At the DFT (PBEsol) level, Pb₄Mg₂Ge₂SeS₇ in Fmm2 shows a formation energy of -0.65 eV/atom.
At the BEEF-vdW level, CaScMg₄Cu₄ in P1̄ shows a formation energy of -0.07 eV/atom.
According to r2SCAN meta-GGA, Y5Sc3As4P4 in C2/m has a formation energy of -1.76 eV/atom.
At the SevenNet-l3i5 (machine-learned potential) level, Fe8Pt4NiPd in Amm2 shows a formation energy of -0.08 eV/atom.
At the WC level, Y2Pt4InAl in P-3m1 (remark: doubtful: it includes the strain energy of another functional's geometry) shows a formation energy of -1.06 eV/atom.
At the r2SCAN+rVV10 level, Sr₂SnO₄ in Fddd (remark: doubtful: it includes the strain energy of another functional's geometry) shows a formation energy of -2.60 eV/atom.
At the r2SCAN+rVV10 level, Ca3SiO4Br2 in P-1 (remark: doubtful: it includes the strain energy of another functional's geometry) shows a formation energy of -3.12 eV/atom.
According to PET-OMat-S (machine-learned potential), Li₃CeBiAs in C2/m has a formation energy of -0.78 eV/atom.
According to PET-OMAD-S (machine-learned potential), BaSr₂Y₃Ag₃In₃ in Imm2 has a formation energy of -0.28 eV/atom.
According to DFT (PBEsol), Ag₃AuC₄N₄S₄ in P1 has a formation energy of 0.27 eV/atom.
According to r2SCAN+D3(BJ), a sheet of γ-InSe in R3m (1 layer) has a formation energy of -0.61 eV/atom.
According to DFT (PBEsol), Sn4PbHgSe6 in C2/m has a formation energy of -0.39 eV/atom.
At the HSE06 hybrid DFT level, RaAg₂SiSe₄ in I222 shows a formation energy of -0.91 eV/atom.
At the r2SCAN meta-GGA level, ordered Cd₀.₅Hg₀.₅S in R3m (remark: doubtful) shows a formation energy of -0.49 eV/atom.
At the MACE-MPA-0 (machine-learned potential) level, BaAg₃In in I4mm (remark: doubtful: it relaxed to a cell whose proportions differ from the given one's by over 8%) shows a formation energy of -0.24 eV/atom.
According to BEEF-vdW, Pd5SnSe2 in I4/mmm has a formation energy of -0.38 eV/atom.
At the WC level, ZnHg₃V₄O₁₄ in C2 (remark: doubtful: it includes the strain energy of another functional's geometry) shows a formation energy of -1.70 eV/atom.
At the r2SCAN meta-GGA level, Cu₂HgGeTe₂S₂ in Pmn2₁ shows a formation energy of -0.23 eV/atom.
At the PET-OMAD-S (machine-learned potential) level, TiCuB in Cmcm shows a formation energy of -0.64 eV/atom.
According to r2SCAN meta-GGA, Hf₂Pt₂InSb in I4̄2d has a formation energy of -1.05 eV/atom.
At the WC level, HfZrTiSiO₈ in I4̄ (remark: doubtful: it includes the strain energy of another functional's geometry) shows a formation energy of -3.28 eV/atom.
According to DFT (PBEsol), Cs₄Rb₄Te₃Se in I4mm has a formation energy of -1.02 eV/atom.
At the r2SCAN+D3(BJ) level, a free-standing 2D crystal of VTaCSe₂ in P3m1 (1-layer slab) shows a formation energy of -0.77 eV/atom.
According to DFT-LDA, Ti₃Br₅Cl in Cm (remark: doubtful: it includes the strain energy of another functional's geometry) has a formation energy of -1.65 eV/atom.
According to SevenNet-0 (machine-learned potential), PdCo₂NiGe₂ in P3m1 has a formation energy of -0.26 eV/atom.
According to HSE06 hybrid DFT, Ru2BiPb3 in C2/m has a formation energy of 0.16 eV/atom.
According to MACE-MPA-0 (machine-learned potential), Pt₆Ag₂Zn in Fmmm has a formation energy of -0.10 eV/atom.
At the DFT-LDA level, Ti₄AgC₃ in P6₃/mmc (remark: doubtful: it includes the strain energy of another functional's geometry) shows a formation energy of -0.75 eV/atom.
According to SevenNet-l3i5 (machine-learned potential), CaMg2Cu2 in C2/m has a formation energy of -0.10 eV/atom.
According to DFT (PBEsol), InGaS₃ in P6₁ has a formation energy of -0.66 eV/atom.
At the HSE06 hybrid DFT level, SrEuAg₂Cu₂Ge₄ in C222 shows a formation energy of -0.35 eV/atom.
At the HSE06 hybrid DFT level, Ti6CSb2 in Fm-3m (remark: doubtful: it includes the strain energy of another functional's geometry) shows a formation energy of -0.56 eV/atom.